DFT results

At the r2SCAN+rVV10 level, trigonal BaZnOTe in P3m1, no. 156 shows a mh* (ab plane) of 0.43 m0 and a c-axis hole effective mass of 2.1 m0. According to r2SCAN+U, tetragonal FeMoO₄F in P4/nmm, no. 129 has a mh* (ab plane) of 1.8 m0 and a c-axis hole effective mass of 2.7 m0. According to r2SCAN meta-GGA, trigonal AlSiCN in P3m1, no. 156 has a mh* (ab plane) of 0.76 m0 and a c-axis hole effective mass of 5.0 m0. At the r2SCAN+U+rVV10 level, monoclinic CoMnBr₄ in C2/m, no. 12 shows a hole effective mass along b of 1.4 m0 and a c-axis hole effective mass of 2.8 m0. According to r2SCAN meta-GGA, monoclinic YPuO₅ in C2/c, no. 15 has a mh* normal to the bc plane of 1.6 m0, a c-axis hole effective mass of 6.4 m0 and a hole effective mass along b of 6.7 m0. At the r2SCAN+rVV10 level, orthorhombic NbClF₈ in Pcca, no. 54 shows an effective mass of holes in the a direction of 14 m0, a hole effective mass along b of 40 m0 and a c-axis hole effective mass of 45 m0. At the r2SCAN meta-GGA level, PKU-5 (Al4B6O15) shows a mh* (ab plane) of 9.9 m0 and a c-axis hole effective mass of 2.4 m0. At the r2SCAN+U level, trigonal yttrium iron borate (YFe₃(BO₃)₄) in P3₁21, no. 152 shows a mh* (ab plane) of 4.0 m0 and a c-axis hole effective mass of 5.8 m0. According to r2SCAN+rVV10, monoclinic CsTlTcBr₆ in C2, no. 5 has a hole effective mass along a direction 2° from [101] of 8.9 m0, a hole effective mass along b of 14 m0 and a hole effective mass along a direction 3° from [10−1] of 30 m0. At the r2SCAN meta-GGA level, potassium Kurrol's salt (KPO₃) in P2₁/c, no. 14 shows a hole effective mass along b of 15 m0 and an effective mass of holes in the a direction of 39 m0. According to r2SCAN+rVV10, orthorhombic CuInUSe₃ in Cmcm, no. 63 has a hole effective mass along b of 0.44 m0, an effective mass of holes in the a direction of 0.53 m0 and a c-axis hole effective mass of 1.0 m0. According to r2SCAN+U, trigonal TlMnMoF₆ in P-31c, no. 163 has a mh* (ab plane) of 4.2 m0 and a c-axis hole effective mass of 4.2 m0. According to r2SCAN+rVV10, C30H22N2 in P-1 has an effective hole mass along a direction 6° from the a axis of 0.96 m0 and a hole effective mass at 2° from the b axis of 9.2 m0. At the r2SCAN meta-GGA level, monoclinic KNaNbF₆ in C2/c, no. 15 shows a hole eff. mass (4° from bc-plane normal) of 25 m0. According to r2SCAN meta-GGA, Cs3AcV2O8 in P-3m1 has a mh* (ab plane) of 8.7 m0 and a c-axis hole effective mass of 9.1 m0. At the r2SCAN meta-GGA level, Na3Sc2(BO3)3 in R-3c shows a mh* (ab plane) of 1.9 m0 and a c-axis hole effective mass of 4.2 m0.